DFT results

hexagonal intermetallic Mg3NiIr2In3 (space group No. 189) / r2SCAN meta-GGA / ⟨V_Bader⟩(Mg) 5.8 Å3 / ⟨V_Bader⟩(Ni) 17.3 Å3 / ⟨V_Bader⟩(Ir) 29.4 Å3 / ⟨V_Bader⟩(In) 20.9 Å3
monoclinic lithium protactinium chloride (LiPaCl5) (space group No. 15) / r2SCAN+rVV10 / ⟨V_Bader⟩(Li) 3.7 Å3 / ⟨V_Bader⟩(Pa) 19.8 Å3 / ⟨V_Bader⟩(Cl) 35.6 Å3
trigonal intermetallic CaScGa2Al2 (space group No. 164) / r2SCAN meta-GGA / ⟨V_Bader⟩(Ca) 14.4 Å3 / ⟨V_Bader⟩(Sc) 12.4 Å3 / ⟨V_Bader⟩(Ga) 30.9 Å3 / ⟨V_Bader⟩(Al) 15.8 Å3
triclinic C14H20CuN4O12Zn (space group No. 2) / r2SCAN+rVV10 / ⟨V_Bader⟩(N) 12.8 Å3 / ⟨V_Bader⟩(H) 4.3 Å3 / ⟨V_Bader⟩(Cu) 10.1 Å3 / ⟨V_Bader⟩(Zn) 9.2 Å3 / ⟨V_Bader⟩(C) 7.2 Å3 / ⟨V_Bader⟩(O) 16.7 Å3
monoclinic sodium lanthanum actinium telluride (Na3LaAc2Te6) (space group No. 12) / r2SCAN+rVV10 / ⟨V_Bader⟩(Na) 10.5 Å3 / ⟨V_Bader⟩(La) 23.9 Å3 / ⟨V_Bader⟩(Ac) 27.2 Å3 / ⟨V_Bader⟩(Te) 52.9 Å3
Ag9Zn2Sn (space group P4/mmm) / r2SCAN meta-GGA / ⟨V_Bader⟩(Ag) 17.7 Å3 / ⟨V_Bader⟩(Zn) 13.9 Å3 / ⟨V_Bader⟩(Sn) 20.3 Å3
monoclinic intermetallic Sc2Pd2Au (space group No. 15) / r2SCAN meta-GGA / ⟨V_Bader⟩(Sc) 11.0 Å3 / ⟨V_Bader⟩(Pd) 21.6 Å3 / ⟨V_Bader⟩(Au) 24.6 Å3
orthorhombic intermetallic LaCu5Al7 (space group No. 44) / r2SCAN meta-GGA / ⟨V_Bader⟩(La) 20.9 Å3 / ⟨V_Bader⟩(Cu) 17.1 Å3 / ⟨V_Bader⟩(Al) 12.9 Å3
Li2SeBr6 (space group P-31m) / r2SCAN+rVV10 / ⟨V_Bader⟩(Li) 3.7 Å3 / ⟨V_Bader⟩(Se) 15.7 Å3 / ⟨V_Bader⟩(Br) 35.1 Å3
monoclinic cesium indium sulfide (CsInS2) (space group No. 15) / r2SCAN+rVV10 / ⟨V_Bader⟩(Cs) 37.4 Å3 / ⟨V_Bader⟩(In) 18.9 Å3 / ⟨V_Bader⟩(S) 34.8 Å3
trigonal nickel indium selenide (Ni2InSe3) (space group No. 164) / r2SCAN meta-GGA / ⟨V_Bader⟩(Ni) 11.9 Å3 / ⟨V_Bader⟩(In) 20.4 Å3 / ⟨V_Bader⟩(Se) 23.3 Å3
Hf2BiP (space group R3m) / r2SCAN meta-GGA / ⟨V_Bader⟩(Hf) 15.1 Å3 / ⟨V_Bader⟩(Bi) 31.8 Å3 / ⟨V_Bader⟩(P) 23.2 Å3
tetragonal intermetallic HfTi2Ni9 (space group No. 123) / r2SCAN meta-GGA / ⟨V_Bader⟩(Hf) 11.8 Å3 / ⟨V_Bader⟩(Ti) 8.9 Å3 / ⟨V_Bader⟩(Ni) 12.5 Å3
monoclinic lithium calcium ruthenium oxide (Li3Ca2RuO6) (space group No. 12) / r2SCAN meta-GGA / ⟨V_Bader⟩(Li) 3.3 Å3 / ⟨V_Bader⟩(Ca) 11.3 Å3 / ⟨V_Bader⟩(Ru) 9.9 Å3 / ⟨V_Bader⟩(O) 15.2 Å3
orthorhombic Li7H5O (space group No. 63) / r2SCAN meta-GGA / ⟨V_Bader⟩(Li) 3.3 Å3 / ⟨V_Bader⟩(O) 18.6 Å3 / ⟨V_Bader⟩(H) 12.9 Å3
tetragonal terbium cobalt silicide (TbCoSi) (space group No. 129) / r2SCAN meta-GGA / ⟨V_Bader⟩(Tb) 18.4 Å3 / ⟨V_Bader⟩(Co) 13.5 Å3 / ⟨V_Bader⟩(Si) 20.9 Å3
orthorhombic intermetallic Y2Ni2Al (space group No. 71) / r2SCAN meta-GGA / ⟨V_Bader⟩(Y) 16.2 Å3 / ⟨V_Bader⟩(Ni) 21.9 Å3 / ⟨V_Bader⟩(Al) 17.1 Å3
C15H8FNO2 (space group P-1) / r2SCAN+rVV10 / ⟨V_Bader⟩(C) 9.8 Å3 / ⟨V_Bader⟩(H) 6.1 Å3 / ⟨V_Bader⟩(O) 15.2 Å3 / ⟨V_Bader⟩(N) 12.9 Å3 / ⟨V_Bader⟩(F) 16.8 Å3
rhombohedral intermetallic PaPu2Zn6 (space group No. 166) / r2SCAN meta-GGA / ⟨V_Bader⟩(Pa) 22.1 Å3 / ⟨V_Bader⟩(Pu) 21.1 Å3 / ⟨V_Bader⟩(Zn) 17.1 Å3
orthorhombic lanthanum cobalt copper germanide (La2CoCuGe4) (space group No. 38) / r2SCAN meta-GGA / ⟨V_Bader⟩(La) 21.9 Å3 / ⟨V_Bader⟩(Co) 14.4 Å3 / ⟨V_Bader⟩(Cu) 14.8 Å3 / ⟨V_Bader⟩(Ge) 21.2 Å3
rhombohedral UB2C (space group No. 166) / r2SCAN meta-GGA / ⟨V_Bader⟩(U) 18.1 Å3 / ⟨V_Bader⟩(B) 7.4 Å3 / ⟨V_Bader⟩(C) 12.4 Å3
triclinic C26H24Cl2N8NiO10S2 (space group No. 2) / r2SCAN+rVV10 / ⟨V_Bader⟩(Ni) 9.0 Å3 / ⟨V_Bader⟩(C) 9.9 Å3 / ⟨V_Bader⟩(O) 16.3 Å3 / ⟨V_Bader⟩(N) 13.6 Å3 / ⟨V_Bader⟩(H) 5.9 Å3 / ⟨V_Bader⟩(S) 25.1 Å3
trigonal DyH3 / r2SCAN meta-GGA / ⟨V_Bader⟩(Dy) 14.7 Å3 / ⟨V_Bader⟩(H) 7.7 Å3
Ti3Rh3Ge2Si (space group P-62m) / r2SCAN meta-GGA / ⟨V_Bader⟩(Ti) 10.3 Å3 / ⟨V_Bader⟩(Rh) 18.2 Å3 / ⟨V_Bader⟩(Ge) 17.5 Å3 / ⟨V_Bader⟩(Si) 12.2 Å3
orthorhombic intermetallic NiRh2Pt5 (space group No. 69) / r2SCAN meta-GGA / ⟨V_Bader⟩(Ni) 10.2 Å3 / ⟨V_Bader⟩(Rh) 13.5 Å3 / ⟨V_Bader⟩(Pt) 15.8 Å3
tetragonal intermetallic ScMg2Rh (space group No. 99) / r2SCAN meta-GGA / ⟨V_Bader⟩(Sc) 12.7 Å3 / ⟨V_Bader⟩(Mg) 16.2 Å3 / ⟨V_Bader⟩(Rh) 32.8 Å3
orthorhombic intermetallic Sc5ZrAu6 (space group No. 71) / r2SCAN meta-GGA / ⟨V_Bader⟩(Sc) 10.9 Å3 / ⟨V_Bader⟩(Zr) 16.5 Å3 / ⟨V_Bader⟩(Au) 27.0 Å3
triclinic lanthanum nickel iron oxide (La4NiFe3O12) (space group No. 2) / r2SCAN+U / ⟨V_Bader⟩(La) 17.4 Å3 / ⟨V_Bader⟩(Ni) 8.0 Å3 / ⟨V_Bader⟩(Fe) 7.1 Å3 / ⟨V_Bader⟩(O) 11.8 Å3
tetragonal intermetallic BaYPd2 (space group No. 123) / r2SCAN meta-GGA / ⟨V_Bader⟩(Ba) 26.7 Å3 / ⟨V_Bader⟩(Y) 15.4 Å3 / ⟨V_Bader⟩(Pd) 28.8 Å3
Ba3PtAu (space group Cmmm) / r2SCAN meta-GGA / ⟨V_Bader⟩(Ba) 33.7 Å3 / ⟨V_Bader⟩(Pt) 43.2 Å3 / ⟨V_Bader⟩(Au) 50.2 Å3
monoclinic yttrium palladium germanide (Y2Pd3Ge2) (space group No. 12) / r2SCAN meta-GGA / ⟨V_Bader⟩(Y) 15.3 Å3 / ⟨V_Bader⟩(Pd) 20.5 Å3 / ⟨V_Bader⟩(Ge) 19.4 Å3
K2UOSe3 (space group Immm) / r2SCAN+rVV10 / ⟨V_Bader⟩(K) 21.8 Å3 / ⟨V_Bader⟩(U) 17.3 Å3 / ⟨V_Bader⟩(O) 15.2 Å3 / ⟨V_Bader⟩(Se) 39.3 Å3